First-principles data

When a Ca-on-Hf substitution in monoclinic HfO2 (space group #14) (net spin 1 μB at charge -1 and 0 μB at charge -2) is calculated with HISS (remark: one charge is never the lowest (negative U); the host also self-traps holes; such values missed their lab check), the vertical hole photoionization energy of the defect in charge state -1 is 2.96 eV.
When the gas-phase reaction Rh(allyl)3 + H2 → Rh(allyl)2H + propene is calculated with transition-state theory on r²SCAN-D4//PBE0-D3(BJ) (remark: not checked against measurements; oxidative addition wasn't searched), the lg(k′/s⁻¹) at 200 °C and 100 Pa coreactant partial pressure, pseudo-first-order is -6.3, the lg(k′/s⁻¹) at 300 °C and 100 Pa coreactant partial pressure, pseudo-first-order is -4.5 and the lg(k′/s⁻¹) at 400 °C and 100 Pa coreactant partial pressure, pseudo-first-order is -3.3.
When a Ga atom (bonded to 4 O and 1 H; to 5 O without the defect; 1.80 Å from the defect) at an O vacancy holding two H (charge 0; as two H on metals; the missing O was bonded to 4 Ga; nearest metals Ga at 1.8 Å, Ga at 2.1 Å, Ga at 2.2 Å, Ga at 2.3 Å and Ga at 3.2 Å) in amorphous Ga2O3 is calculated with r2SCAN meta-GGA (remark: not checked against measurements; a learned potential made the glass; with the core hole its sign may differ), the initial-state chemical shift of the Ga 1s binding energy from its mean in the defect-free film is 0.15 eV and the Ga 1s binding energy shift in the initial-state approximation, relative to the same atom without the defect is 0.07 eV.
When the gas-phase dissociative ionization e⁻ + Me-amd → CH3NC(CH3)NCH2⁺ + H + 2 e⁻ (parent molecule: the neutral radical of the N,N'-dimethylacetamidinato ligand) is calculated with ωB97M-V//ωB97X-D3(BJ) (remark: not checked against measurements), the thermodynamic threshold (T = 0 K) is 10.10 eV.
When the electron-induced cleavage of a free GaCl(AsH3) molecule into neutral GaCl, the AsH3⁺ fragment ion and 2 outgoing electrons is calculated with ωB97M-V//ωB97X-D3(BJ) (remark: not checked against measurements), the thermodynamic threshold (T = 0 K) is 9.81 eV.
When a free-standing 2.39 nm thick (0001) film of hexagonal MoP (space group #187) (15 atomic layers, both faces Mo-terminated, 300 K, current along [11-20], by projection on atomic spheres) is calculated with r2SCAN meta-GGA, the relative contribution of atomic layer 1 from the top (molybdenum) to the ballistic conductance is 13.2 %, the relative contribution of atomic layer 2 from the top (phosphorus) to the ballistic conductance is 0.5 %, the relative contribution of atomic layer 3 from the top (molybdenum) to the ballistic conductance is 14.4 %, the relative contribution of atomic layer 4 from the top (phosphorus) to the ballistic conductance is 0.7 %, the relative contribution of atomic layer 5 from the top (molybdenum) to the ballistic conductance is 10.4 % and the relative contribution of atomic layer 6 from the top (phosphorus) to the ballistic conductance is 0.8 %.
When a defect pair of a N vacancy and a P-on-Si substitution in beta-Si3N4 (charge +1, spin 1/2, on the N site with 3 Si at a mean 1.74 Å, about C1 symmetry, nucleus: Si with 4 N at 1.72 to 1.75 Å, 2.91 Å from the atom with the most spin) is calculated with PBEsol on HSE06 geometries (remark: this charge is never the stable one), the local spin population from Voronoi analysis is 0.011 electrons.
When InAs:Ge (F-43m, [Ge] = 1.1×10²¹ cm⁻³, 6.25% of the As sublattice) (periodic array of neutral dopants, at the undoped r2SCAN+rVV10 lattice, no spin-orbit coupling) is calculated with LAK on r²SCAN geometries (remark: not checked against measurements), the hole–dopant scattering potential (rms matrix element × cell volume) for states 0.73 Å⁻¹ apart and 0.26 eV from the band edge is 130 eV Å³.